optB88-vdW//rev-vdW-DF2 run on Al(CH₃CH(CH₃)O)I* → Al(CH₃CH(CH₃)O)* + I* on the Al-terminated γ-TiAl(110) surface (remark: this method puts whole depositions too far uphill) finished: ΔE_rxn (species adsorbed separately) = 0.74 eV
RPBE run on Mn at the Σ17 (530)[001] symmetric tilt boundary in bcc Mo, area per solute atom of 0.87 nm² (remark: the same calculation in r2SCAN missed its lab check) finished: minimum segregation energy over all sites, relative to a substitutional site in bulk Mo (negative if bound) = -0.51 eV
harmonic transition-state theory on r²SCAN+rVV10//rev-vdW-DF2 run on reaction Ta((CH3)3CN)(N(CH3)2)2* → Ta((CH3)3CN)(N(CH3)2)* + N(CH3)2* on Si-terminated TaSi2(10-12) (remark: the same calculation in rev-vdW-DF2 missed its lab check on barriers; the barrier may be too low, as DFT didn't follow the whole path) finished: log10 kf(200 °C) in s⁻¹ = 12.0, log10 kf(300 °C) in s⁻¹ = 12.2, log10 kf(400 °C) in s⁻¹ = 12.3, 300 °C reverse rate constant per site at unit coverages, log10(k/s⁻¹) = 5.5
rev-vdW-DF2//r²SCAN+rVV10 run on H/Si(110) at a coverage of one H on every top-layer Si atom, etch step (*Si)(*SiH)2SiH + CF2(g) → (*Si)(*SiH)SiH-CF2-*SiH (CF2 inserting into the Si-Si chain bond), periodic slab with a lateral area of 1.25 nm² (remark: not checked against measurements) finished: adsorption energy of the pre-reaction complex (negative if exothermic) = -0.15 eV, energy of the product state with respect to the non-interacting reactants = -1.47 eV
DD-RSH-CAM run on cuprite (Cu₂O), Znᵢ (remark: the guest may have taken a host atom's site; this charge state isn't settled) finished: minimum Zn–O interatomic distance in charge state +2 = 1.86 Å
LAK on r²SCAN geometries run on amorphous In-Ga-Zn oxide (In:Ga:Zn = 3:1:2), O atom (bonded to 2 In, 1 Ga and 1 Zn; 3.53 Å from the defect) at interstitial H (charge +1; as a hydroxyl; nearest metals Zn at 2.3 Å, Ga at 2.4 Å, Zn at 2.7 Å, In at 2.8 Å and Ga at 2.9 Å) (remark: such values missed their lab check; a learned potential made the glass) finished: ¹⁷O C_Q = 1.94 MHz
r²SCAN on HSE06 geometries run on ZnO, P_{O}, charge 0, spin 1/2, about C1 symmetry, nucleus: O with 4 Zn at 1.96 to 1.98 Å, 3.29 Å from the atom with the most spin finished: eQV_zz/h at the ¹⁷O nucleus = -0.76 MHz, integrated spin magnetization in the atom's Voronoi volume = 0.029 electrons
rev-vdW-DF2//r²SCAN+rVV10 run on bare TiN(100), reaction [C2H6N]* + Mo(C6H6)2 → [C2H6N]Mo(C6H6)* + C6H6 at a full inhibitor layer of bis(dimethylamino)dimethylsilane (bound by SiMe2(NMe2)2 → SiC4H12N* + C2H6N*; 1.1 per nm²), less one molecule per cell,, 1.78 nm² cell (remark: not checked against measurements; a structure isn't fully relaxed; from a constrained structure, not a true saddle; its electronic state is in doubt) finished: ΔETS (vs. separated reactants) = 1.56 eV
r²SCAN on r²SCAN+rVV10 geometries run on clean MgO(100) surface, intact adsorbed MeOH, adsorbed at a surface density of 0.71 × 10¹⁴ per cm² finished: ΔVL on adsorption with respect to the adsorbate-free substrate = -0.07 eV
r2SCAN meta-GGA run on a-In-Ga-O (cation ratio In:Ga = 1:2), O atom (bonded to 1 In and 2 Ga; 2.83 Å from the defect) at an O vacancy holding two H (charge 0; as two H on metals; the missing O was bonded to 1 In and 2 Ga; nearest metals Ga at 1.9 Å, In at 2.4 Å, In at 3.1 Å, Ga at 3.3 Å and Ga at 3.4 Å) (remark: such values missed their lab check; a learned potential made the glass; includes a lasting rearrangement of the glass) finished: ¹⁷O C_Q = 6.05 MHz, ηQ = 0.17
r2SCAN meta-GGA run on ZrO₂:Ti (Pca2₁, Ti on 6.25% of cation sites), (111) film, -3% biaxial strain, Zr₃₀Ti₂O₆₄ SQS cell, homogeneous polarization switching via Pbcm with O crossing the cation planes (remark: the same calculation in r2SCAN+rVV10 missed its lab check; real films switch at far lower fields) finished: forward intrinsic coercive field (maximum-slope estimate from the switching path) = 12.2 MV/cm, intrinsic coercive field for backward switching, from the steepest slope of the energy path = 11.5 MV/cm
r2SCAN meta-GGA run on Σ43 (761)[-111] symmetric tilt grain boundary in fcc Rh (remark: a lower structure may exist; may depend on the cell's size) finished: minimum Rh-Rh internuclear distance = 2.45 Å